Simulation summary

DFT-r2SCAN gives MnFe5 (Amm2, No. 38) a density of states at the Fermi level of 0.71 per eV per atom.
r2SCAN+rVV10 gives Cs4La3PaS8 (R-3m, No. 166) a density of states at the Fermi level of 0.48 per eV per atom.
DFT-r2SCAN predicts that Y2NiRh3Ga4 (P-4m2, No. 115) has a density of states at the Fermi level of 0.46 per eV per atom.
DFT-r2SCAN predicts that UPb3 (Pm-3m, No. 221) has a density of states at the Fermi level of 0.62 per eV per atom.
r2SCAN+rVV10 gives AgCuSbTe3 (P21/m, No. 11) a density of states at the Fermi level of 0.42 per eV per atom.
DFT-r2SCAN gives Ca2Pt3Al9 (C2/c, No. 15) a density of states at the Fermi level of 0.16 per eV per atom.
DFT-r2SCAN predicts that VAgAu2 (P4/mmm, No. 123) has a density of states at the Fermi level of 0.41 per eV per atom.
DFT-r2SCAN predicts that La2Mg4NiRh (Amm2) has a density of states at the Fermi level of 0.64 per eV per atom.
DFT-r2SCAN gives CaLa2Ni9 (R-3m, No. 166) a density of states at the Fermi level of 0.56 per eV per atom.
DFT-r2SCAN gives LuNpPO (Pmc21, No. 26) a density of states at the Fermi level of 0.26 per eV per atom.
DFT-r2SCAN gives SrIrIn3 (P21/m) a density of states at the Fermi level of 0.44 per eV per atom.
DFT-r2SCAN gives Ba2Sr3InGa5 (P-6m2, No. 187) a density of states at the Fermi level of 0.67 per eV per atom.
DFT-r2SCAN gives LaAgIn2 (I4/mmm, No. 139) a density of states at the Fermi level of 0.44 per eV per atom.
DFT-r2SCAN gives NbNiPd (Pmmn, No. 59) a density of states at the Fermi level of 0.62 per eV per atom.
DFT-r2SCAN gives CoAgZn2 (P4/mmm, No. 123) a density of states at the Fermi level of 0.27 per eV per atom.
DFT-r2SCAN predicts that Sr2CaSbO6 (C2/m, No. 12) has a density of states at the Fermi level of 0.65 per eV per atom.
DFT-r2SCAN gives Hf3NiAl3Si2 (P-62m, No. 189) a density of states at the Fermi level of 0.50 per eV per atom.
r2SCAN+rVV10 gives HfTaSe4 (P2/m) a density of states at the Fermi level of 0.34 per eV per atom.
r2SCAN+rVV10 gives Y4IrTeSe2 (P2/m, No. 10) a density of states at the Fermi level of 0.47 per eV per atom.
DFT-r2SCAN gives Sc4Ag3Sn (P4/mmm) a density of states at the Fermi level of 0.76 per eV per atom.
DFT-r2SCAN predicts that NbRh2Ir (P4/mmm, No. 123) has a density of states at the Fermi level of 0.43 per eV per atom.
DFT-r2SCAN predicts that HfNbB4 (P6/mmm, No. 191) has a density of states at the Fermi level of 0.22 per eV per atom.
DFT-r2SCAN predicts that PrCo2Ga8 (Pbam, No. 55) has a density of states at the Fermi level of 0.31 per eV per atom.
DFT-r2SCAN gives YMnSiN (P4/nmm) a density of states at the Fermi level of 0.42 per eV per atom.
DFT-r2SCAN gives Y3Pd7Si4 (C2/m, No. 12) a density of states at the Fermi level of 0.42 per eV per atom.
DFT-r2SCAN predicts that Y2CoIr4Si3 (P-4m2, No. 115) has a density of states at the Fermi level of 0.47 per eV per atom.
DFT-r2SCAN gives YMg3 (Pm-3m) a density of states at the Fermi level of 0.94 per eV per atom.
r2SCAN+rVV10 gives BaCaAu4Bi2 (R-3m) a density of states at the Fermi level of 0.42 per eV per atom.
DFT-r2SCAN gives Nb2PtGa (P4/mmm, No. 123) a density of states at the Fermi level of 0.73 per eV per atom.
DFT-r2SCAN gives SrPd6Pt6 (Immm, No. 71) a density of states at the Fermi level of 1.15 per eV per atom.
DFT-r2SCAN predicts that Y3Ir (Pnma, No. 62) has a density of states at the Fermi level of 0.98 per eV per atom.
DFT-r2SCAN predicts that SrPtP2 (P2/m, No. 10) has a density of states at the Fermi level of 0.080 per eV per atom.